Calculated properties

DFT-r2SCAN gives Ga₅O₈Zn (F-43m) a density of 6.06 g/cm³, an energy above competing phases of 103 meV/atom, a cohesive energy of 4.64 eV/atom and a states at Fermi level of 0.08 per eV per atom.
r2SCAN+U predicts that CrO₈STi (P3) has a density of 2.90 g/cm³ and an energy above competing phases of 35 meV/atom.
DFT-r2SCAN predicts that Zr4Al5 (I4/mmm) has a density of 4.85 g/cm³, an energy above competing phases of 106 meV/atom, a cohesive energy of 4.98 eV/atom and a states at Fermi level of 0.65 per eV per atom.
r2SCAN+rVV10 predicts that GeSc₄Te₃ (Cmmm) has a density of 5.45 g/cm³, an energy above competing phases of 13 meV/atom, a cohesive energy of 4.84 eV/atom and a states at Fermi level of 0.48 per eV per atom.
r2SCAN+rVV10 predicts that O₆Y₃Zr (R-3) has a density of 5.24 g/cm³, an energy above competing phases of 90 meV/atom and a cohesive energy of 7.32 eV/atom.
r2SCAN+rVV10 predicts that La₄O₂Si (Cmcm) has a density of 6.52 g/cm³, an energy above competing phases of 58 meV/atom, a cohesive energy of 5.91 eV/atom and a states at Fermi level of 0.43 per eV per atom.
DFT-r2SCAN predicts that diboron trioxide-II has a density of 3.10 g/cm³, an energy above competing phases of 11 meV/atom and a cohesive energy of 6.71 eV/atom. In the lab, B2O3 (Cmc21) shows a density of 3.11 g/cm³ (B2O3-II). In the lab, B2O3 (phase not stated) shows a cohesive energy of 6.18 eV per atom.
DFT-r2SCAN predicts that V2Cu (Immm) (no spin) has a density of 7.11 g/cm³, a cohesive energy of 4.26 eV/atom and a states at Fermi level of 0.824 per eV per atom.
r2SCAN+rVV10 gives Ag₂AlInSe₄ (I-4) a density of 5.40 g/cm³, an energy above competing phases of 1 meV/atom and a cohesive energy of 3.55 eV/atom.
DFT-r2SCAN gives Ca₄O₁₉Ru₆ (I23) (no spin) a density of 4.88 g/cm³, a cohesive energy of 5.12 eV/atom and a states at Fermi level of 0.697 per eV per atom.
DFT-r2SCAN predicts that NRe₂ (P6₃/mmc) has a density of 18.74 g/cm³, an energy above competing phases of 41 meV/atom, a cohesive energy of 6.68 eV/atom and a states at Fermi level of 0.33 per eV per atom.
DFT-r2SCAN predicts that AlGdZn (P6₃/mmc) has a density of 6.58 g/cm³, an energy above competing phases of 15 meV/atom, a cohesive energy of 3.50 eV/atom and a states at Fermi level of 0.44 per eV per atom.